First-principles data

At the DFT (r2SCAN) level, monoclinic Ca4Ni4Pb [C2/m] shows a ⟨dNN⟩ (Pb site, 4-fold coordination) of 2.643 angstrom. At the DFT (PBEsol) level, monoclinic InGaAl3Sb5 [Cm] (+0.8% (001) biaxial strain) shows an electron band mass of 0.05 m_e. At the DFT (PBEsol) level, ZrPd3 [Pm-3m] (on the lattice of YPd3) (remark: doubtful: differences from other cells or methods may come from unequal k-meshes, smearings or other settings) shows a compression modulus of 141 GPa. At the DFT (PBEsol) level, NaSeO2F [P21/m] shows a V/N of 15.0 A^3/atom. According to HSE03, HgGa2S2Se2 [P1] has a calculated Eg (direct) of 1.998 eV and a hole effective mass mh* harmonically averaged over directions of 0.398 m_e. According to PET-MAD-S 1.6 (machine-learned potential), triclinic Pt3AgAu [P1] has a V/N of 16.1 A^3/atom. According to rev-vdW-DF2, triclinic BiSbS4 [P1] (P1 ordered phase, 60% dissimilar pairs) has a V/N of 23.7 A^3/atom. At the PET-OMat-S (machine-learned potential) level, trigonal PbBeZnSe3 [P3m1] shows an E_form of -0.52 eV atom⁻¹. According to DFT (r2SCAN), tetragonal AgPbSeF [P4/nmm] has a hole effective mass mh* harmonically averaged over directions of 0.630 m_e, a Hill shear modulus of 23.01 GPa, a VRH Young's modulus of 61.60 GPa, an elastic stiffness constant C11 of 103.3 GPa and an elastic stiffness constant C12 of 49.80 GPa. At the EAM (force field) level, Ni3CuAl2 [P3m1] (+2.4% biaxial strain in the (11-20) plane, other dimensions held) (remark: doubtful: it relaxed to a cell whose proportions differ from the given one's by over 8%) shows an energy relative to the unstrained structure of 7.325 meV/atom and a mean biaxial stress (tension positive) of 3.794 GPa. At the vdW-DF3-opt2 level, orthorhombic Sn3CdO4 [Amm2] shows an average DOS within approximately ±0.2 eV of the Fermi level of 0.049 states/eV per atom. According to revPBE0, TeAsI [Pm] (Pm order with 67% unlike pairs) has a calculated bandgap energy of 1.78 eV.